Simulation summary

BaGa$_2$H$_2$ (10-11) (P-3m1, No. 164), terminated by H over Ga
functional: r2SCAN
surface energy per unit area: 0.88 J m-2

wurtzite-kesterite Cu$_2$ZnSiS$_4$ (010), terminated by CuZnS$_2$ over SiS
functional: r2SCAN
surface energy per unit area: 0.37 J m-2